cubic iridium (Fm-3m), Si_Ir–O_Ir pair (with O off-center), 108 atoms in the defect-free supercell; RPBE on rescaled r2SCAN geometries (remark: not checked against measurements; may include binding to the vacancy beside O; the interaction reaches far, so further shells and periodic images may matter; only an order of magnitude, with no vibrational entropy); log10 of the equilibrium pairing constant (the pairs' concentration over the product of the lone atoms', all per host atom, in dilute solution at 100 °C) 17.3; log10 of the equilibrium pairing constant (the pairs' concentration over the product of the lone atoms', all per host atom, in dilute solution at 400 °C) 9.8
single Co adatom on Zr-substituted Cu(111) (Zr in 1/4 of the top layer); RPBE (remark: the same calculation in r2SCAN+rVV10 missed its lab check on metal adatoms; the adatom is metastable, as it's lower once it enters or rearranges the surface; functionals disagree on its spin; the added element's arrangement is assumed); adsorption energy from the free atom (negative if bound) -2.989 eV
antiparallel bilayer of WGe2N4 midway between AbBcBbA BaAcAaB and AbBcBbA CbBaBbC stacking, registry given bottom first, anions in caps; HSE06-D3(BJ) on r2SCAN+rVV10 geometries (remark: not checked against measurements; sensitive to the layer spacing, which this method didn't relax); energy relative to AbBcBbA BaAcAaB stacking 54.90 meV per unit cell
one Ir atom filling a monovacancy 4.6 Å beneath the Ru(10-10) surface; BEEF-vdW on rescaled rev-vdW-DF2 geometries (remark: the same calculation in rev-vdW-DF2 missed its lab check on pure metals); substitution energy (Ir taken from solid Ir, Ru returned to solid Ru) -0.22 eV
hydroxylated rutile SnO$_2$(110) with 4.7 terminal and 4.7 bridging OH groups per nm², reaction O-H* + SnEt4 → O-SnEt3* + C2H6 (first ligand exchange), 1.29 nm² surface cell; r2SCAN+rVV10 (remark: this method missed its lab check on barriers; other bonds change too; sensitive to the slab's thickness); activation barrier (from the adsorbed state) 1.10 eV; transition-state energy (relative to the separated reactants) 0.38 eV; reverse barrier (from the adsorbed products) 1.90 eV; overall barrier (largest rise from any state to a later one, desorption included) 1.10 eV
α-PbO$_2$-structured TiO$_2$ with 2 In_Ti and 1 Mo_Ti substitutions in 16 formula units, lowest-energy configuration found, zero stress; LDA (remark: the same calculation in r2SCAN+rVV10 missed its lab check; the rutile cell can't hold a distortion that may lower it; these methods wrongly put other TiO2 phases below rutile; the α-PbO2-type cell's phonons weren't tested); energy relative to the rutile phase -49.0 meV per formula unit
sapphire (aluminum oxide), Si$_{\mathrm{Al}}$–Ge$_{\mathrm{Al}}$ pair, charge -1, spin 1/2, about C3 symmetry, nucleus: Al with 6 O at 1.87 to 2.07 Å, 2.87 Å from the atom with the most spin; DD-PBE0 on HSE06 geometries (remark: this charge is never the stable one; the isotropic part lacks core polarization); isotropic ²⁷Al hyperfine coupling a 35.5 MHz; axial ²⁷Al hyperfine coupling b (A∥ = a + 2b) 5.55 MHz
bare Ta(110) substrate, ordered monolayer of the phosphonic acid C8H19O3P (R-PO(OH)2 → RPO3H* + ½ H2, R = octyl); rev-vdW-DF2 (remark: not checked against measurements; a small difference, which magnifies errors); reaction energy per added molecule (on going from 3.72 to 4.35 per nm², negative if favourable) -3.3 eV; reaction energy per added molecule (on going from 4.35 to 5.21 per nm², negative if favourable) -3.1 eV
amorphous InGaO_x (In/Ga = 1/2), O atom (bonded to 1 In and 2 Ga; 2.63 Å from the defect) at interstitial H (charge -1; as a hydroxyl; nearest metals Ga at 2.5 Å, Ga at 2.5 Å, Ga at 2.5 Å, Ga at 2.6 Å and In at 2.8 Å); r2SCAN (remark: not checked against measurements; a learned potential made the glass; metals trap two of the electrons, and in HSE06 such forms are almost never as stable as charge +1; includes a lasting rearrangement of the glass; without the cell's charged background, about 0.2 eV higher per unit of positive charge; with the core hole its sign may differ); initial-state O 1s binding-energy shift (relative to its element's mean in the defect-free film) -0.71 eV; initial-state O 1s binding-energy shift (relative to the same atom without the defect) -0.22 eV
ScF3(100) at its fivefold site, ligand transfer F* + Al(CH3)3 → CH3* + AlF(CH3)2, which hands CH3 to a top Sc atom (originally bonded to 5 F), 1.62 nm² cell; rev-vdW-DF2//r2SCAN+rVV10 (remark: r2SCAN+rVV10 missed its lab check on barriers; a lower path may exist; no saddle was found); activation barrier (from the adsorbed state) 2.20 eV
amorphous GaZnO_x (Ga/Zn = 5/1), O vacancy holding one H (charge 0; as H on metal; the missing O was bonded to 3 Ga and 1 Zn; nearest metals Ga at 1.6 Å, Ga at 1.9 Å, Ga at 2.0 Å, Zn at 2.6 Å and Ga at 3.5 Å); LAK on r2SCAN geometries (remark: not checked against measurements; a learned potential made the glass; this form is never the stable one in HSE06); standard deviation of the whole ESR pattern from In, Ga and H hyperfine splittings 88.1 mT; standard deviation of the whole ESR pattern from In, Ga and H hyperfine splittings (without the nucleus that adds most) 23.1 mT; participation ratio of the spin (as a share of a cell of about 170 atoms) 0.038
hydroxylated bixbyite Y$_2$O$_3$(111) surface with 3.1 bridging OH groups per nm², Hf atom (in Cl3Hf; bonded to 3 Cl, and to 3 O of the surface) of reacted HfCl4 (split into Cl3Hf (on O and Y) and Cl (on Y)), coverage 0.52 × 10¹⁴ cm⁻²; r2SCAN on r2SCAN+rVV10 geometries (remark: other products may be lower); Bader charge of Hf (ground state) 2.49 e; Bader charge of Hf (with the core hole, counting its charge) 2.56 e; adsorbate's gain of Bader electrons with the core hole (which overstates the charge transfer) 0.55
organosilicate glass (SiCOH) with one methyl group to three Si (modelled as Si30C10O55H30), reaction Si-O + H2S → Si-SH + H-O of one molecule with one Si-O bond, at one 1.6 Å bond picked as typical, with the attacked Si bonded to 4 O, and the leaving O to 2 Si at an angle of 145° to the bond; rev-vdW-DF2 on r2SCAN+rVV10 geometries (remark: not checked against measurements; the glass is a bond-switching model); energy of the molecule beside the bond before it reacts (relative to the free gas and the empty glass) -0.29 eV
amorphous InGaZnO4 with 6.9 OH per nm², reaction O-SiH(NMe2)2* + H2O → O-SiH(NMe2)(OH)* + HNMe2 (co-reactant's ligand exchange; following O-H* + SiH(NMe2)3 → O-SiH(NMe2)2* + HNMe2; the grafted Si is bonded to one O of the surface), 1.16 nm² cell; transition-state theory on r2SCAN+rVV10 (remark: this method missed its lab check on barriers; a higher saddle may lie on the way; one patch of a glass that a learned potential made); log10 of the rate constant of crossing the barrier in s⁻¹ (from the adsorbed state, 300 °C) 4.8; log10 of the rate constant of crossing the barrier in s⁻¹ (from the adsorbed state, 400 °C) 6.0
clean m-ZrO$_2$(-111), C atom (bonded to 3 H and N; one of 4 alike) of intact adsorbed Zr(NEtMe)4, coverage 0.75 × 10¹⁴ cm⁻²; HSE06 ΔSCF on r2SCAN+rVV10 geometries (remark: its lab check passed, but had no case like this); core-level C 1s binding energy (from the vacuum level of the adsorbate-free surface, calibrated to one measured line) 290.11 eV
NH$_2$NH on the (110) surface of molybdenum precovered with 1.7 C$_6$H$_6$ species per nm², surface cell area 1.75 nm²; r2SCAN+rVV10//rev-vdW-DF2 (remark: the same calculation in rev-vdW-DF2 missed its lab check on clean surfaces; the clean surface's cell may differ in width); change in adsorption energy from the clean surface (positive if weaker) 0.34 eV